{"formula": "Ru(0001)/double-layer graphene coincidence interface containing Zn", "case": "one solute atom in 0.82 nm², cells matched 13:16 at the surfaces, in-plane twist 13.9°, graphene strains -1% and -1%", "xc": "r2SCAN+rVV10", "remark": "not checked against measurements; an idealized interface, with no sites tried inside the graphene", "E_seg,FS (solute, bulk Ru substitutional site to Ru fracture surface, negative if bound) [eV]": -1.41}
{"formula": "Sb impurity at the (10-12) symmetric tilt boundary with [1-210] tilt axis in hexagonal close-packed Ru", "case": "1 solute atom per 0.69 nm²", "xc": "r2SCAN", "remark": "not checked against measurements", "ΔE_seg,FS from substitutional bulk Ru, minimum-energy site on either fracture surface, negative if bound [eV]": -3.56}
{"formula": "interfacial Fe in the Ru(0001)/Ti-TiN(111) coincidence interface (Ti-terminated TiN)", "case": "area per solute 1.01 nm², supercell with 16:13 surface cells, rotation angle 13.9°, in-plane strains in TiN of 0.3% and 0.3%", "xc": "r2SCAN", "remark": "not checked against measurements; an idealized interface, with no sites tried inside the TiN; the conductor would break within itself first", "E_seg,FS (solute, bulk Ru substitutional site to Ru fracture surface, negative if bound) [eV]": -0.51}
{"formula": "Pd at the Ru(0001)/β-Si₃N₄(0001) coincidence interface", "case": "area per solute 1.58 nm², supercell with 25:3 surface cells, rotation angle 30°, in-plane strains in Si₃N₄ of 2.6% and 2.6%", "xc": "r2SCAN", "remark": "not checked against measurements; an idealized interface, with no sites tried inside the Si3N4; the fracture surfaces are metastable; includes a transfer of charge that parted faces wouldn't have", "solute segregation energy to the free Si₃N₄ fracture surface relative to a substitutional site in bulk Ru (negative if bound) [eV]": -0.34}
{"formula": "Ge at the coincidence interface of Ru(0001) with bcc Ta(110)", "case": "one solute atom per 0.76 nm², matched at 6:5 surface cells, rotated by 19.5°, Ta strained by 0.2% and -1.8%", "xc": "r2SCAN", "remark": "not checked against measurements; an idealized interface, with no sites tried inside the Ta; the conductor would break within itself first", "E_seg,FS (solute, bulk Ru substitutional site to Ru fracture surface, negative if bound) [eV]": -1.70}
{"formula": "Mo at the coincidence interface of Ru(0001) with N-terminated wurtzite AlN(000-1)", "case": "one solute atom per 0.76 nm², matched at 4:3 surface cells, rotated by 30°, AlN strained by 0.5% and 0.5%", "xc": "r2SCAN", "remark": "not checked against measurements; an idealized interface, with no sites tried inside the AlN; includes a transfer of charge that parted faces wouldn't have", "solute segregation energy to the free AlN fracture surface relative to a substitutional site in bulk Ru (negative if bound) [eV]": -1.39}
{"formula": "interfacial Zn at coincident Ru(0001)/TaN(0001) (WC type, Ta-terminated)", "case": "area per solute 1.01 nm², supercell with 16:13 surface cells, rotation angle 13.9°, in-plane strains in TaN of 2.2% and 2.2%", "xc": "r2SCAN", "remark": "not checked against measurements; an idealized interface, with no sites tried inside the TaN; the host has moments that may be an artifact; the conductor would break within itself first", "solute segregation energy to the free TaN fracture surface relative to a substitutional site in bulk Ru (negative if bound) [eV]": -1.25}